Computed values

TiSe (P-6m2), (11-20) surface | r2SCAN+D4 | surface energy σ 1.45 J/m^2
C7N (R3m) | r2SCAN meta-GGA | ΔE_f 0.15 eV per atom
Fe3O2(O2)3 (R-3m) | r2SCAN, with independent particles | extinction coefficient κ of the film at a wavelength of 193 nm 0.80 | optical constant n of the film at a wavelength of 193 nm 1.38
Li2Mg4Pd4GeSb3 (Cmm2) | r2SCAN+rVV10 | magnetization M 0.00 μB per atom
Hf4V3C3Cl7F (P3m1) | r2SCAN meta-GGA | max. atomic moment 2.38 μB | energy gain of the FM state over the most stable alternative spin configuration -109 meV per magnetic atom
ordered Mg0.75Cd0.25Sb2 (P1) | r2SCAN+rVV10 | bulk elastic modulus 37 GPa
BaHg2As2 (I41/amd) | r2SCAN meta-GGA | modulus of rigidity (G) 12 GPa | elastic modulus (E) 31 GPa
NaLaPt2O6 (P21/m), wavelength: 288 | HSE06 hybrid DFT | n(288 nm, HSE06) 2.91 | birefringence at 288 nm from the HSE06 band structure 0.498
LiBe (Fd-3m) | r2SCAN meta-GGA | bulk elastic modulus 51 GPa
Mg3AsP (P3m1), temperature: 300 | Boltzmann equation in r2SCAN+rVV10 | average lattice thermal conductivity at 300 K from the Boltzmann transport equation with r2SCAN 2.05 W m⁻¹ K⁻¹ | lowest directional κ_L at 300 K (r2SCAN, phonon BTE) 2.02 W m⁻¹ K⁻¹ | κ_L,max/κ_L,min at 300 K (r2SCAN, BTE) 1.04 | mean relative spectral width of the phonon modes at 300 K from Boltzmann transport theory at the r²SCAN level 4.33 % | r2SCAN BTE coherent share of κ_lat at 300 K 11.27 %
LaO(O2) (C2/m) | r2SCAN+rVV10 | bulk elastic modulus 108 GPa
CuMgF4 (C2/m) | r2SCAN+U | bulk elastic modulus 105 GPa
CdP2 (Pna21) | r2SCANh | magnetization M 0.00 μB per atom
AlGe2Si2As (Pmn21) | Boltzmann equation in r2SCAN+rVV10 | r2SCAN BTE coherent share of κ_lat at 300 K 0.60 % | κ_L,max/κ_L,min at 300 K (r2SCAN, BTE) 1.76 | lowest directional κ_L at 300 K (r2SCAN, phonon BTE) 31.29 W m⁻¹ K⁻¹ | mean relative spectral width of the phonon modes at 300 K from Boltzmann transport theory at the r²SCAN level 0.35 % | isotropically averaged lattice contribution to the thermal conductivity at 300 K (vdW-corrected r2SCAN) 41.7 W m⁻¹ K⁻¹
Sr4Bi2Te (I-42d) | r2SCAN+rVV10 | ΔE_f -1.41 eV per atom
NaCu7Ti2Se8 (P-4m2), temperature: 300, bands: hse06, carriers: electrons, doping: 19 | strained cells' stresses (r2SCAN) | longitudinal modulus used as AMSET input 86 GPa